Calculated properties

NbVO4 (P-42_1m), (100) facet, d_slab = 7.1 Å / GGA-PBE / E_surf 0.87 J/m^2
Zn2HfBa (P4/mmm), (110) facet, d_slab = 7.5 Å / GGA-PBE / E_surf 0.67 J/m^2
TiZrSr2O6 (I4/m), (100) facet, d_slab = 11.4 Å / vdW-DF-C09 (remark: doubtful: it includes the strain energy of another functional's geometry) / E_surf 1.40 J/m^2
Nb2O5 (niobium pentoxide) (Pmmn), (010) facet, d_slab = 19.3 Å / PET-OMat-S (machine-learned potential) / E_surf 0.59 J/m^2
L21 AlFeCo2, (110) facet, d_slab = 6.0 Å / GGA-PBEsol / E_surf 2.61 J/m^2
CaBi2 (Cmcm), (001) surface, 9.0 Å film / DFT-LDA (remark: doubtful: it includes the strain energy of another functional's geometry) / E_surf 0.66 J/m^2
WZ aluminum arsenide, (10-10) facet, d_slab = 13.8 Å / LAK (remark: doubtful: it includes the strain energy of another functional's geometry) / E_surf 0.79 J/m^2
CdO (Fm-3m), (001) surface, 11.8 Å film / GGA-PBEsol / E_surf 0.68 J/m^2; vs measured: CdO (Fm-3m): mean surface energy 0.5 J/m² (rough surface enthalpy from heat of dissolution of powder, heat of solution calorimetry)
VTiCN (R3m), (11-20) surface, 4.4 Å film / MACE-MPA-0 (machine-learned potential) / E_surf 2.74 J/m^2
Hg2MgTe3 (I-4m2), (100) facet, d_slab = 9.2 Å / LAK (remark: doubtful: it includes the strain energy of another functional's geometry) / E_surf 0.22 J/m^2
CrTiC2 (R-3m), (11-20) facet, d_slab = 8.8 Å / DFT-LDA (remark: doubtful: it includes the strain energy of another functional's geometry) / E_surf 3.38 J/m^2
hcp Zn (P63/mmc), (10-10) surface, 6.9 Å film / GGA-PBE / E_surf 0.52 J/m^2; vs measured: Zn (P63/mmc): mean surface energy 0.83 J/m² (solid at melting point)
Ti2Si3Ge (C2), (100) facet, d_slab = 8.5 Å / optB88-vdW (remark: doubtful: it includes the strain energy of another functional's geometry) / E_surf 1.73 J/m^2
Ru2NiAl3 (Cmmm), (100) surface, 8.2 Å film / MACE-MPA-0 (machine-learned potential) / E_surf 2.26 J/m^2
ZnLi2 (R3m), (11-20) facet, d_slab = 8.5 Å / GGA-PBE / E_surf 0.46 J/m^2
rock-salt lead telluride (Fm-3m), (001) facet, d_slab = 16.4 Å / MACE-MPA-0 (machine-learned potential) / E_surf 0.16 J/m^2